Computed values

Calculations on interstitial O atom in the vicinity of the a-Al₂O₃/a-InGa₃Zn₂O₈ interface (interface 1, depth 5.8 Å (a-InGa₃Zn₂O₈), coordinated by 1 O at charge +2 and by 1 Ga, 2 In, 1 Zn at charge -2) with HISS (remark: one site in one model; a metastable level in HSE06; the glass itself may hold the carrier; the defect moves or rebonds away from this site; its depth differs with its charge; the same calculation in HSE06 missed its lab check) yield a thermodynamic transition level ε(0/-1) relative to the valence band maximum of amorphous InGa₃Zn₂O₈ of 2.84 eV. Calculations on interstitial O atom in the vicinity of the a-HfO₂/a-InGa₃Zn₂O₈ interface (distance to interface 1 = 3.1 Å, in a-HfO₂, local coordination 1 Hf + 2 O at q = +2, 4 Hf at q = -2) with TASK (remark: one site in one model; one charge is only metastable; the glass itself may hold the carrier; the defect moves or rebonds away from this site; its depth differs with its charge; the same calculation in HSE06 missed its lab check) yield a thermodynamic transition level ε(+2/+1) relative to the valence band maximum of amorphous InGa₃Zn₂O₈ of 0.35 eV.